Computed values

Within DFT-r2SCAN, a Zn atom (bonded to 3 O; to 4 O without the defect; 2.29 Å from the defect) at an O vacancy holding one H (charge -1; as H on metal; the missing O was bonded to 4 Zn; nearest metals Zn at 1.7 Å, Zn at 2.0 Å, Zn at 2.3 Å, Zn at 2.7 Å and Zn at 3.3 Å) in amorphous Ga-Zn-O with Ga:Zn = 1:2 (remark: such values missed their lab check; a learned potential made the glass; it may ionize in a larger cell; metals trap two of the electrons, and in HSE06 such forms are almost never as stable as charge +1; includes a lasting rearrangement of the glass) is found to have a nuclear quadrupole coupling constant C_Q of ⁶⁷Zn of 45.6 MHz and a quadrupole asymmetry parameter η of 0.82. A Zn atom (bonded to 4 O; 3.79 Å from the defect) at interstitial H (charge +1; as a hydroxyl; nearest metals Zn at 2.3 Å, Zn at 2.4 Å, Zn at 2.5 Å, In at 2.6 Å and Zn at 2.7 Å) in amorphous In-Zn-O with In:Zn = 1:2 was studied in HSE06 on r²SCAN geometries (remark: such values missed their lab check; a learned potential made the glass; includes a lasting rearrangement of the glass), where its nuclear quadrupole coupling constant C_Q of ⁶⁷Zn equals 12.7 MHz. Within HSE06 on r²SCAN geometries, a Zn atom (bonded to 4 O; 2.15 Å from the defect) at an O vacancy holding one H (charge -1; as H on metal; the missing O was bonded to 4 Zn; nearest metals Zn at 1.8 Å, Zn at 1.9 Å, Zn at 2.1 Å, Zn at 2.1 Å and Ga at 3.5 Å) in amorphous indium gallium zinc oxide with an atomic ratio of In:Ga:Zn = 5:1:6 (remark: such values missed their lab check; a learned potential made the glass; it may ionize in a larger cell; metals trap two of the electrons, and in HSE06 such forms are almost never as stable as charge +1) is found to have a nuclear quadrupole coupling constant C_Q of ⁶⁷Zn of 36.0 MHz. Within DFT-r2SCAN, a Zn atom (bonded to 3 O and 1 H; to 4 O without the defect; 1.75 Å from the defect) at an O vacancy holding two H (charge 0; as two H on metals; the missing O was bonded to 1 Ga and 3 Zn; nearest metals Zn at 1.7 Å, Zn at 2.0 Å, Ga at 2.3 Å, Zn at 2.9 Å and Ga at 3.2 Å) in amorphous indium gallium zinc oxide with an atomic ratio of In:Ga:Zn = 1:3:2 (remark: such values missed their lab check; a learned potential made the glass) is found to have a nuclear quadrupole coupling constant C_Q of ⁶⁷Zn of -13.9 MHz and a quadrupole asymmetry parameter η of 0.72. A Zn atom (bonded to 4 O; to 5 O without the defect; 3.75 Å from the defect) at interstitial H (charge -1; as a hydroxyl; nearest metals Zn at 2.6 Å, Zn at 2.7 Å, Zn at 2.9 Å, Ga at 3.0 Å and In at 3.2 Å) in amorphous indium gallium zinc oxide with an atomic ratio of In:Ga:Zn = 1:3:6 was studied in LAK on r²SCAN geometries (remark: such values missed their lab check; a learned potential made the glass; it may ionize in a larger cell; metals trap two of the electrons, and in HSE06 such forms are almost never as stable as charge +1), where its nuclear quadrupole coupling constant C_Q of ⁶⁷Zn equals 16.4 MHz. Within DFT-r2SCAN, a Zn atom (bonded to 5 O; 3.81 Å from the defect) at an O vacancy holding one H (charge +1; as H on metal; the missing O was bonded to 1 In, 1 Ga and 1 Zn; nearest metals Zn at 1.9 Å, In at 2.2 Å, In at 3.0 Å, Zn at 3.1 Å and Zn at 3.1 Å) in amorphous indium gallium zinc oxide with an atomic ratio of In:Ga:Zn = 2:1:3 (remark: such values missed their lab check; a learned potential made the glass; includes a lasting rearrangement of the glass) is found to have a nuclear quadrupole coupling constant C_Q of ⁶⁷Zn of -11.3 MHz and a quadrupole asymmetry parameter η of 0.63. Within DFT-r2SCAN, a Zn atom (bonded to 4 O and 1 H; to 5 O without the defect; 1.70 Å from the defect) at an O vacancy holding one H (charge -1; as H on metal; the missing O was bonded to 4 Zn; nearest metals Zn at 1.7 Å, Zn at 1.8 Å, Zn at 1.9 Å, Zn at 2.1 Å and Zn at 3.2 Å) in amorphous In-Zn-O with In:Zn = 1:5 (remark: such values missed their lab check; a learned potential made the glass; it may ionize in a larger cell; metals trap two of the electrons, and in HSE06 such forms are almost never as stable as charge +1) is found to have a nuclear quadrupole coupling constant C_Q of ⁶⁷Zn of 9.4 MHz and a quadrupole asymmetry parameter η of 0.69. Within HSE06 on r²SCAN geometries, a Zn atom (bonded to 4 O; 3.53 Å from the defect) at interstitial H (charge +1; as a hydroxyl; nearest metals Zn at 2.4 Å, Zn at 2.4 Å, Zn at 2.5 Å, Zn at 2.5 Å and Zn at 2.7 Å) in amorphous Ga-Zn-O with Ga:Zn = 1:5 (remark: such values missed their lab check; a learned potential made the glass) is found to have a nuclear quadrupole coupling constant C_Q of ⁶⁷Zn of 32.5 MHz.